Simulation summary

1. Ga$_2$PtHf (#63): r²SCAN mean Bader effective charge Q$_B$ of Hf 1.66 e, mean Bader effective charge Q$_B$ of Pt -1.69 e, mean Bader effective charge Q$_B$ of Ga 0.02 e